DFT results

With r2SCAN, we obtain for monoclinic copper(II) chloride (C2/c, monoclinic) a ΔHf of -0.7 eV atom⁻¹. Experimentally, CuCl2 (C2/m) has a formation enthalpy of -220.1 kJ/mol (298 K).

Calculations on orthorhombic Tl5Mo6Te8 (Amm2, orthorhombic) (spin-restricted) with r2SCAN yield a ΔHf of -0.3 eV atom⁻¹.

Calculations on rhombohedral AgCrTe2 (R3m, rhombohedral) with r2SCAN yield a ΔHf of -0.3 eV atom⁻¹.

With PBE, we obtain for monoclinic Y2W3Si4 (P2_1/c, monoclinic) a ΔHf of -0.5 eV atom⁻¹.

Calculations on monoclinic CaPdO2 (C2/m, monoclinic) with r2SCAN+rVV10 yield a ΔHf of -1.9 eV atom⁻¹.

Calculations on tetragonal Ca2EuSiO5 (P4mm, tetragonal) with r2SCAN yield a ΔHf of -3.1 eV atom⁻¹.

With r2SCAN, we obtain for tetragonal ScVGe (I4/mmm, tetragonal) a ΔHf of -0.7 eV atom⁻¹.

Calculations on tetragonal K2RuBr6 (I4/mmm, tetragonal) with r2SCAN+rVV10 yield a ΔHf of -1.1 eV atom⁻¹.

With r2SCAN, we obtain for hexagonal NaSiBO4 (P6_3, hexagonal) a ΔHf of -2.7 eV atom⁻¹.

With r2SCAN, we obtain for trigonal SrZn2P2 (P-3m1, trigonal) a ΔHf of -0.8 eV atom⁻¹.

Calculations on cubic NaTiMnH6 (F-43m, cubic) with PBE yield a ΔHf of -0.2 eV atom⁻¹.

Calculations on monoclinic K4(CO3)(O2) (P2_1, monoclinic) with PBEsol yield a ΔHf of -1.5 eV atom⁻¹.